hybrid DFT (HSE06) run on tetragonal CuPd9Zr2 (P4/mmm), Y dopant on a Zr site (Y_Zr), 1 out of 4 finished: electronic DOS in a window of about ±0.4 eV centered on the Fermi energy = 0.449 states/eV per atom
SCAN+rVV10 run on LaPdGaN (P4/nmm) finished: electronic DOS in a window of about ±0.4 eV centered on the Fermi energy = 0.322 states/eV per atom